{"compound": "AlZr3N2", "space_group": "P63/mmc", "system": "(20-21) surface", "method": "r2SCAN", "surface energy [J/m2]": 1.78}